| crystal | theory | remark | energy of the defect at the boundary minus that of the same defect in bulk TiN [eV] |
|---|---|---|---|
| diffusion of the N self-interstitial along the Σ9 (221)[1-10] symmetric tilt grain boundary in rock-salt TiN | DFT (r2SCAN) | not checked against measurements | -5.38 |